Crystal; Space group; Method; ε1 at 633 nm; Optical dielectric constant (imaginary part, 633 nm)
Cu₂GaSe₃; Imm2; r2SCAN meta-GGA; 4.0; 0.67
ScPdSn₄; I4/mcm; r2SCAN meta-GGA; -4.4; 23
LaRh₂GeBi; P4/nmm; r2SCAN meta-GGA; 1.1; 12
orthorhombic molybdenum nickel boride; -; r2SCAN meta-GGA; 5.0; 28
Cu₆AlSn; Pmm2; r2SCAN meta-GGA; -6.7; 4.0
Pd14InGa; P4/mmm; r2SCAN meta-GGA; -13; 19
NiGa; C2/m; r2SCAN meta-GGA; -4.4; 13
LaBiSe; P4/nmm; r2SCAN+rVV10; 3.9; 4.8